Simulation summary

r2SCAN meta-GGA predicts that Mn₉Co₄Ga₁₁ (C2/m) (remark: the magnetic order is undecided) has a largest site-resolved magnetic moment of 3.83 μ_B, a volume magnetization μ_0M of 0.00 T, an absolute DOS spin polarization at E_F of 0.00 % and a ferromagnetic stabilization energy relative to the lowest competing magnetic order of -33 meV per magnetic atom.